interstitial O near the interface of monoclinic ZrO2(001) on amorphous SiO2, 3.6 Å into the monoclinic ZrO2 from interface 1, bonded to 1 O + 3 Zr at charge +2, bonded to 3 Zr at charge -2
functional: HSE
remark: one site in one model; a metastable level; its depth differs with its charge; this method missed its lab check
defect level (+2/+1) measured from the valence band edge of monoclinic ZrO2: 1.91 eV
(+2/+1) charge transition level below the CBM of monoclinic ZrO2: 3.30 eV
+2/+1 CTL referenced to the VBM of amorphous SiO2: 2.47 eV
conduction band minimum of amorphous SiO2 minus the (+2/+1) charge transition level: 5.00 eV